DFT results

PBE+D4 gives a neutral vacant O site (VO) (site 3 of 4) in ordered Na0.75Li0.25AlO2 (space group C2, monoclinic) (supercell size: 32 atoms, reference: pure elements) (remark: doubtful: it includes the strain energy of another functional's geometry) a formation energy of 6.14 eV.
DFT (PBEsol) gives a Zn atom occupying a Li lattice site (ZnLi) (9-fold site) in hexagonal Li3P (space group P6_3/mmc, hexagonal) (+2% (0001) epitaxial strain, dopant fraction 1/54) a computed widest gap near the Fermi level of 0.502 eV and a computed gap between filled and empty levels of 0.000 eV.
DFT (PBEsol) gives a S atom occupying a Cl lattice site (SCl) (site 2 of 3) in lithium silver chloride Li5AgCl6 (space group P-3m1, trigonal) (substituted fraction x = 1/24) a lattice constant a of 3.635 Å, a lattice constant c of 17.80 Å, a mean distance from the doped site to its 6 nearest neighbours of 2.499 Å and a change in volume per atom of 0.122 %.
SevenNet-l3i5 (machine-learned potential) gives the (100) surface plane of aluminum antimonide AlSb (space group I-4m2, tetragonal) (film thickness 8.2 Å) a surface energy of 0.46 J/m2.
hybrid DFT (HSE06) predicts that a Se atom occupying a P lattice site (SeP) in potassium zinc phosphide K4ZnP2 (space group R-3m, rhombohedral) (substituted fraction x = 1/8) (remark: doubtful) has a net spin moment of the cell of 1 μB.
DFT (r2SCAN) predicts that the (110) surface plane of Hf-W compound HfW (space group Pm-3m, cubic) (film thickness 7.0 Å) has a density of states within about 0.2 eV of the Fermi level of 1.289 states/eV per atom.
HSE06@PBE gives the (10-10) surface plane of α-NaS (space group P-62m, hexagonal) (film thickness 11.1 Å) a computed smallest direct gap of 2.237 eV.
DFT (PBEsol) gives the (110) surface plane of ThSiO4 (space group I4_1/amd, tetragonal) (film thickness 7.6 Å) an electron affinity of 2.90 eV.
hybrid DFT (HSE06) gives a sheet of GeAsSe an electron affinity of 3.43 eV.
DFT (PBE) predicts that a (100)-oriented slab of In-Bi compound InBi (~12 Å thick, outermost Bi replaced by As) (remark: doubtful) has a density of states within about 0.2 eV of the Fermi level of 0.288 states/eV per atom.
DFT (PBE) predicts that MnCoAlIn (space group Imma) has a mean distance from In to its 8 nearest neighbours of 2.667 Å.
DFT (PBEsol) gives a neutral H interstitial defect (H_i) in Mg2SiO4 (space group Fd-3m, cubic) (supercell size: 28 atoms, reference: pure elements) a formation energy of 4.02 eV.
DFT (PBE) predicts that LaTaN2F2 (space group Cmc2_1, orthorhombic) has a volume of 15.0 Å³/atom.
DFT (r2SCAN) gives the platinum bismuth antimonide Pt4BiSb7 (space group R3, rhombohedral) a formation energy of -0.49 eV/atom.
SevenNet-l3i5+D3(BJ) (machine-learned potential) gives MgGeO3 (space group C2/m, monoclinic) a lowest optical phonon at the zone centre (negative if imaginary) of 132.6 cm⁻¹.
DFT (PBE) gives the Fe-Cu-Ni compound Fe2CuNi (space group P4/mmm, tetragonal) a volume of 11.7 Å³/atom.
PBE+D3(BJ) predicts that an In atom occupying a Sn lattice site (InSn) (next to 3 S and 3 Se) in ordered SnSSe0.5Te0.5 (space group P3m1, trigonal) (substituted fraction x = 1/8) has a density of states within about 0.4 eV of the Fermi level of 0.279 states/eV per atom.
DFT (PBE) gives ordered Mg0.5Cd0.25Zn0.25O (space group Pm, monoclinic) (remark: doubtful: it includes the strain energy of another functional's geometry) a formation energy of -1.89 eV/atom.
DFT (PBEsol) gives the (110) surface of RuFe2Ni (space group P4/mmm) (6.3 Å film) a work function of 4.71 eV.
DFT (PBEsol) gives a neutral vacant O site (VO) (next to 2 Ir) in tungsten iridium oxide WIrO6 (space group P4/mmm, tetragonal) (supercell size: 32 atoms, reference: pure elements) (remark: doubtful: it includes the strain energy of another functional's geometry) a formation energy of 2.88 eV.
MACE-MPA-0 (machine-learned potential) gives Mg2PCl (space group P-6m2, hexagonal) an elastic constant C44 of 27.13 GPa, a Poisson's ratio (Hill average) of 0.366, a longitudinal speed of sound in a polycrystal of 5.912 km/s, a transverse speed of sound in a polycrystal of 2.715 km/s and an elastic Debye temperature of 321.1 K.
r²SCAN+D3(BJ) predicts that a sheet of InGaSe2 (space group P-3m1) (3 layers) has a computed band gap of 1.22 eV.
DFT (r2SCAN) gives a (111)-oriented slab of calcium fluoride CaF2 (~13 Å thick, outermost F replaced by Br) a computed band gap of 4.72 eV.
r²SCAN+D3(BJ) predicts that a sheet of WMoSSe3 (space group Cm) (1 layer) has a mean distance to the nearest neighbour of 2.468 Å, a height between the outermost atoms of 3.375 Å, a lattice constant a of 3.269 Å and a lattice constant b of 5.662 Å.
PET-OMAD-S (machine-learned potential) gives the (11-20) surface plane of PbSnSSe (space group R3m, rhombohedral) (film thickness 6.4 Å) a surface energy of 0.53 J/m2.
DFT (PBEsol) gives a (010) film of TaNb3Ru4 (about 12 Å thick (on the ordered crystal's own axes)) a work function of 4.47 eV.
r²SCAN+D3(BJ) gives ordered GaTe0.5Se0.25S0.25 (space group Cm, monoclinic) a formation energy of -0.53 eV/atom.
SCAN gives a neutral vacant Sn site (VSn) in a sheet of zirconium tin sulfide ZrSn2S6 (27-atom simulation cell) (remark: doubtful) an electron affinity of 5.31 eV.
vdW-DF-C09 gives a neutral Ge interstitial in GeSi2 (space group P-3m1) (under -1.2% of biaxial strain in the (0001) plane ({111} on the underlying cubic axes), 54-atom cell) a computed widest gap near the Fermi level of 0.244 eV and a computed gap between filled and empty levels of 0.000 eV.
PET-MAD-S 1.6 (machine-learned potential) predicts that a B atom occupying a C lattice site (BC) in Nb5C2N3 (space group P-6m2, hexagonal) (substituted fraction x = 1/8) has a substitution energy of 1.01 eV.
DFT (r2SCAN) predicts that the (11-20) surface plane of ordered CuIn0.5Al0.5O2 (space group R-3m, rhombohedral) (film thickness 4.6 Å) has an ionization energy of 4.53 eV.
LAK predicts that a two-dimensional (2D) nanosheet of Sb2Te3 (space group R-3m, rhombohedral) (2 ML) has an ionization energy of 4.47 eV.